First-principles data

At the r2SCAN+rVV10 with HSE06 band edges level, a NiSb(10-10)/RuAl2(101) Schottky contact (remark: this method failed a lab check: a barrier's change between two metals on one substrate) shows a Schottky barrier height for electrons of 0.806 eV and a Schottky barrier height for holes of -0.212 eV.

According to r2SCAN+rVV10, HfSi(210) grown on CuBS2(101) (remark: this method failed a lab check: work of separation) has an ideal work of separation (W_sep) of 1.85 J m-2.

According to r2SCAN+rVV10, In(110) grown on VTc(100) has an ideal work of separation (W_sep) of 3.17 J m-2, a shortest film–substrate distance of 2.78 Å and a work function difference (In minus VTc) of 0.130 eV.

Experimentally, Ni on Ga2O3 (β) has a Schottky barrier for electrons of 1.1 eV (298 K, Ni/Au contact, ideality factor 1.08). At the r2SCAN+rVV10 with HSE06 band edges level, Ni(001) on Ga2O3(100) (β-gallia structure) shows a Schottky barrier height for electrons of 0.534 eV.

At the r²SCAN level, ZrGe in Pnma shows a formation energy per atom of -0.88 eV atom⁻¹.

According to r2SCAN+rVV10 with HSE06 band edges, Pd(111) bonded to SrF2(110) has a Schottky barrier height for electrons of 4.85 eV.

At the r2SCAN with HSE06 band edges level, a PtGe/AlGaSb2(110) Schottky contact (remark: this method failed a lab check: a barrier's change between two contacts on one III–V crystal; this method failed a lab check: a barrier's change between two nitrides or other such compounds on Si or Ge) shows a Schottky barrier height for electrons of 0.421 eV and a Schottky barrier height for holes of 0.427 eV.

At the r2SCAN+rVV10 level, I-4 Ni3P(100) on C2/c Li3TaO4(001) shows a shortest film–substrate distance of 1.89 Å and an interface dipole potential step ΔV of 0.977 eV.

At the HSE06+SOC level, Si0.125Ge0.84375Sn0.03125/Si0.59375Ge0.40625 on Si(001) shows a CBO (Si0.59375Ge0.40625 − Si0.125Ge0.84375Sn0.03125) of -0.169 eV, a VBO (Si0.125Ge0.84375Sn0.03125 − Si0.59375Ge0.40625) of 0.565 eV, a calculated bandgap of Si0.125Ge0.84375Sn0.03125 of 0.435 eV and a calculated bandgap of Si0.59375Ge0.40625 of 0.831 eV.

At the r2SCAN+rVV10 with HSE06 band edges level, a LaTe(100)/MgO(100) Schottky contact (remark: this method failed a lab check: a barrier's change between two metals on one substrate) shows a Schottky barrier height for electrons of 2.41 eV and a Schottky barrier height for holes of 4.28 eV.

At the r2SCAN+rVV10 with HSE06 band edges level, the BaMg2Sb2(0001)/ZnTe(110) heterojunction shows a VBO (BaMg2Sb2 − ZnTe) of 0.208 eV and a CBO (BaMg2Sb2 − ZnTe) of -0.659 eV.

At the r²SCAN level, Ta solute in Ag at 450 K shows an intergranular segregation free energy of -0.137 eV, a solute segregation energy at the strongest trapping site of -0.176 eV and a solute relaxation volume of 0.152 Å3.

According to r2SCAN+rVV10, SiGe(110) grown on Sr2Ta2O7(010) has an ideal work of separation (W_sep) of 1.02 J m-2, a shortest film–substrate distance of 1.77 Å and an interface dipole potential step ΔV of 1.52 eV.

At the r2SCAN+rVV10 level, InGaO3(0001) grown on CaS(100) shows an ideal work of separation (W_sep) of 0.711 J m-2, a shortest film–substrate distance of 2.26 Å and an interface dipole potential step ΔV of 0.667 eV.

According to r2SCAN+rVV10 with HSE06 band edges, P-3m1 SrMg2Bi2(0001) on I-42d CuAlS2(110), fit 2 has a VBO (SrMg2Bi2 − CuAlS2) of 1.74 eV and a CBO (SrMg2Bi2 − CuAlS2) of -0.831 eV.

According to r2SCAN+rVV10, KMgF3(110) grown on BiFeO3(11-20) has an ideal work of separation (W_sep) of 1.85 J m-2, a shortest film–substrate distance of 2.00 Å and an interface dipole potential step ΔV of -0.333 eV.

At the r2SCAN+rVV10 level, WSe2(0001) grown on SrGeTeO6(0001) shows an ideal work of separation (W_sep) of 0.319 J m-2, a shortest film–substrate distance of 3.13 Å and an interface dipole potential step ΔV of 0.429 eV.

According to r2SCAN+rVV10, RhTe(10-10) grown on ZnGa2O4(100), coincidence cell 2 (remark: this method failed a lab check: work of separation) has an ideal work of separation (W_sep) of 1.03 J m-2.

According to r2SCAN+rVV10 with HSE06 band edges, a CdPSe3/SnS2 heterobilayer (remark: this method failed a lab check: barrier for holes) has a VBO (SnS2 − CdPSe3) of -1.14 eV.

At the r2SCAN with HSE06 band edges level, Na on CdZnTe2(110) (remark: this method failed a lab check: a barrier's change between two contacts on one III–V crystal; this method failed a lab check: a barrier's change between two nitrides or other such compounds on Si or Ge) shows a Schottky barrier height for electrons of 0.405 eV and a Schottky barrier height for holes of 1.07 eV.

At the r2SCAN+rVV10 level, Zr(10-10) grown on Ba4As2O(001) shows a shortest film–substrate distance of 2.75 Å and an interface dipole potential step ΔV of 1.57 eV.

At the r2SCAN+rVV10 with HSE06 band edges level, the Rb2CaH4(001)/BaSnO3(100) heterojunction shows a VBO (Rb2CaH4 − BaSnO3) of -0.408 eV and a CBO (Rb2CaH4 − BaSnO3) of 1.43 eV.

At the r2SCAN+rVV10 level, Be(10-10) grown on CaMoO4(112) (remark: this method failed a lab check: work of separation) shows an ideal work of separation (W_sep) of 1.09 J m-2.

According to r2SCAN+rVV10, Rh(001) bonded to Y2Si2O7(110) has an equilibrium interfacial distance d0 of 2.10 Å.

According to r2SCAN+rVV10, the Zr(0001)/monolayer ZrNCl contact (remark: the sheet didn't stay whole) has a work of separation without relaxation of 1.30 J m-2, a monolayer–substrate separation of 2.48 Å, a work function Φ of the contact of 4.39 eV and a ΔE_vac on adding the sheet of 0.00464 eV.

According to r2SCAN+rVV10 with HSE06 band edges, a Sb(0001)/PdP2O6(210) Schottky contact (remark: this method failed a lab check: a barrier's change between two metals on one substrate) has a Schottky barrier height for electrons of 2.27 eV and a Schottky barrier height for holes of 1.68 eV.

At the r2SCAN+rVV10 level, P-3m1 Li2CeN2(0001) on Pn-3m Cu2O(111) shows an ideal work of separation (W_sep) of 1.33 J m-2, a shortest film–substrate distance of 1.90 Å and an interface dipole potential step ΔV of -2.51 eV.

At the r2SCAN+rVV10 with HSE06 band edges level, the SiS2(010)/BaO(100) heterojunction shows a VBO (SiS2 − BaO) of -2.69 eV and a CBO (SiS2 − BaO) of -2.04 eV.

At the r2SCAN+rVV10 level, PbClF(001) grown on Na3P(0001) shows an ideal work of separation (W_sep) of 0.367 J m-2, a shortest film–substrate distance of 2.69 Å and an interface dipole potential step ΔV of 1.07 eV.

At the r2SCAN+rVV10 level, the VSe2/monolayer PtSe2 contact shows a work of separation without relaxation of 0.292 J m-2, a monolayer–substrate separation of 3.34 Å, a work function Φ of the contact of 5.21 eV and a ΔE_vac on adding the sheet of -0.0829 eV.

According to HSE06 with r2SCAN's spin-orbit shift, an YOBr/SnS heterobilayer has a calculated bandgap of SnS of 2.13 eV and a calculated bandgap of YOBr of 5.89 eV.

According to r2SCAN+rVV10 with HSE06 band edges, the PtGeSe(010)/ZnTe(100) heterojunction has a VBO (PtGeSe − ZnTe) of -0.156 eV and a CBO (PtGeSe − ZnTe) of -1.29 eV.